r²SCAN+rVV10 predicts that tetragonal Ba$_3$CaS$_4$ (P4/mmm) has a distance between the nearest calcium and sulfur atoms of 2.92 angstrom and a distance between the nearest barium and sulfur atoms of 3.02 angstrom.

r2SCAN gives hexagonal YNi$_6$Ga$_4$ (P$\bar{6}$m2) a reflectance at 450 nm of 42 %, a reflectance at 550 nm of 55 %, a reflectance at 633 nm of 61 % and a reflectance at 650 nm of 62 %.